When the band of the Si-Si stretch of SiH3 bonded to Si (mixed with the motion of the slab's own bonds; one mode per cell) at the reacting site after the step SiH3CH3(g) → SiH3* + CH3* (at two bonded surface atoms (bare Si and bare Si)) on otherwise hydrogen-covered silicon (110) face (in-plane cell area of 1.3 nm²) is calculated with GGA-PBEsol (remark: the product may have lower forms; less sure, as it couples to atoms that were held), the harmonic wavenumber is 444 cm-1.

When a Si_Ga-O_i pair in monoclinic Ga2O3 (charge +1, at a 4-fold site of Ga and a 3-fold site of O, Cs symmetry, local vibrational mode: the highest of 5, mainly a stretch of O-O) is calculated with HSE06 at r²SCAN's lattice (remark: its lab check passed, but had no case like this), the harmonic wavenumber is 1149 cm-1.

We ran r²SCAN+rVV10 on the band of the twist of CH2 bonded to C and N (mixed with the wag of CH2 bonded to C and N; the higher in wavenumber of 2 such; one mode per cell) at the reacting site before the step O-SiH2(NEt2)* + H2O → O-SiH2(OH)* + HNEt2 (earlier: SiH2(NEt2)2 binds at O-H and loses NEt2 as HNEt2) on amorphous InGaZnO4 surface model (OH coverage = 6.9 nm⁻²) (in-plane cell area of 1.2 nm²) (remark: such values missed their lab check in r2SCAN+rVV10; one small patch, and a learned potential made the glass) and found that its harmonic wavenumber is 1359 cm-1.

We ran GGA-PBEsol on the band of the bend of OH bonded to Si (the highest in wavenumber of 4 such; one mode per cell) at the reacting site after the step O-H* + Si(nPr)(OMe)3 → O-Si(nPr)(OMe)2* + MeOH on Q³ α-cristobalite SiO2(101) surface (4.9 SiOH nm⁻²) (in-plane cell area of 1.6 nm²) (remark: such values missed their lab check in r2SCAN+rVV10; the product may have lower forms) and found that its harmonic wavenumber is 1067 cm-1.

We ran r²SCAN+rVV10 on the band of the scissor of NH2 bonded to Ga and Hf (mixed with the scissor of NH2 bonded to Ga; one mode per cell) at the reacting site after the step N-H* + HfCl4 → N-HfCl3* + HCl on GaN(10-10) with 1 ML NH2 atop surface Ga and 1 ML H atop surface N (one per site) (in-plane cell area of 1.0 nm²) (remark: the product may have lower forms) and found that its harmonic wavenumber is 1544 cm-1 and its harmonic wavenumber with D in place of H is 1133 cm-1.

We ran r²SCAN+rVV10 on a loss peak (mostly the O-H stretch of OH bonded to Al; the higher in wavenumber of 2 such) in the infrared difference spectrum (after less before, reacting groups only, field normal to the surface, 20 cm-1 line width) of the step O-H* + HfCl4 → O-HfCl3* + HCl on amorphous Al2O3 with 7.2 OH per nm² (1.1 nm² cell) (remark: such values missed their lab check in r2SCAN+rVV10; one small patch, and a learned potential made the glass; other bonds also changed, which the equation doesn't show; the product may have lower forms) and found that its harmonic wavenumber is 3892 cm-1.

We ran rev-vdW-DF2 on the band of the up-and-down vibration of H bonded to three Mo (mixed with the in-plane vibration of H bonded to three Mo; the higher in wavenumber of 2 such; one mode per cell) at the reacting site before the step SiH2* → SiH* + H* (earlier: SiH4 dissociates at its bond to H, then the fragment gives H to the face) on clean (110) surface of molybdenum (in-plane cell area of 1.1 nm²) (remark: such values missed their lab check in r2SCAN+rVV10) and found that its harmonic wavenumber is 1175 cm-1.

We ran rev-vdW-DF2 on the band of the Ru-C stretch of CH bonded to two C and Ru (mixed with the skeletal bend at CH bonded to two C and Ru; one mode per cell) at the reacting site before the step C5H5* + H* → CpH (earlier: CpH dissociates at a bond to H) on bare Ru(0001) (1.0 nm² cell) (remark: such values missed their lab check in r2SCAN+rVV10) and found that its harmonic wavenumber is 383 cm-1.

When a Ti_Mg-H_i pair in MgO (magnesium oxide) (charge -1, C3v symmetry, local vibrational mode: the highest of 2) is calculated with r²SCAN, the harmonic wavenumber is 1978 cm-1 and the harmonic wavenumber (D in place of the defect's H) is 1413 cm-1.

We ran HSE06 at r²SCAN's lattice on an O_N-O_N pair in AlN (aluminum nitride) (charge -2, C1 symmetry, local vibrational mode: the only one, mainly a stretch of Al-O) (remark: may lie within the host's longitudinal optical band) and found that its harmonic wavenumber is 945 cm-1.

When the band of the rock of CH3 bonded to Si (the 3rd highest in wavenumber of 3 such; one mode per cell) at the reacting site after the step N-H* + SiMe3(NMe2) → N-SiMe3* + HNMe2 on aminated monoclinic HfO2(001), with 3.8 bridging NH2 and 3.8 bridging OH per nm² (1.1 nm² cell) is calculated with GGA-PBEsol (remark: such values missed their lab check in r2SCAN+rVV10; the product may have lower forms), the harmonic wavenumber is 637 cm-1.

When the band of the rock of CH3 bonded to N (mixed with the antisymmetric N-C stretch of CH3 bonded to N; the 4th highest in wavenumber of 4 such; one mode per cell) at the reacting site after the step SiMe3(NMe2) → SiMe3* + NMe2* on bare Ge(100), with buckled dimers (p(2×2)) (1.3 nm² cell) is calculated with rev-vdW-DF2 (remark: the product may have lower forms), the harmonic wavenumber is 1036 cm-1.

When the band of the bend of NH bonded to two B and Si (the higher in wavenumber of 2 such; one mode per cell) at the reacting site after the step N-H* + B2H6 → N-B2H5* + H2 on β-Si3N4(0001) covered with NH2 (6.0 nm⁻²) and NH (6.0 nm⁻²) (in-plane cell area of 1.5 nm²) is calculated with rev-vdW-DF2 (remark: such values missed their lab check in r2SCAN+rVV10; the product may have lower forms), the harmonic wavenumber is 1332 cm-1.

When a Mg_Si-S_C pair in 4H-SiC in P6_3mc (4H polytype, charge 0, C3v symmetry, local vibrational mode: the 2nd highest of 3, mostly of atoms other than the defect's Mg, 2-fold degenerate, in a phonon gap) is calculated with r²SCAN (remark: its lab check passed, but had no case like this), the harmonic wavenumber is 716 cm-1 and the harmonic wavenumber (²⁶Mg in place of ²⁴Mg at the defect's Mg) is 714 cm-1.

We ran r²SCAN+rVV10 on the band of the bend of OH bonded to Hf and two La (the highest in wavenumber of 3 such; one mode per cell) at the reacting site after the step O-H* + HfCl4 → O-HfCl3* + HCl on hydroxylated hexagonal La2O3(0001), with 10.0 OH per nm² (1.2 nm² cell) (remark: such values missed their lab check in r2SCAN+rVV10; one of several forms of this termination; the product may have lower forms) and found that its harmonic wavenumber is 845 cm-1 and its harmonic wavenumber with D in place of H is 614 cm-1.

When the band of the torsion of CH3 bonded to N (mixed with the skeletal bend at Ti bonded to three Ir and three N; 5 modes per cell) at the reacting site after the step Ti(NMe2)4 → Ti(NMe2)3* + NMe2* on clean (111) surface of iridium (in-plane cell area of 1.0 nm²) is calculated with GGA-PBEsol (remark: such values missed their lab check in r2SCAN+rVV10; the product may have lower forms), the harmonic wavenumber (intensity-weighted mean) is 320 cm-1.